First-principles data

| Crystal | Case | Functional | Remark | Formation energy (charge +1) [eV] | Formation energy (charge 0) [eV] | Formation energy (charge -1) [eV] |
|---|---|---|---|---|---|---|
| H interstitial near the interface of pseudomorphic Al0.5Ga0.5N with GaN(0001) | 0.1 Å into the Al0.5Ga0.5N from interface 2, the N face, (000-1), of GaN against Al0.5Ga0.5N, bonded to 1 Ga + 1 N at charge +1, bonded to 2 Al + 1 Ga at charge -1, Fermi level at the VBM of GaN, against H2 molecules | HSE06 | one site in one model; not checked against measurements | -0.66 | 2.95 | 4.73 |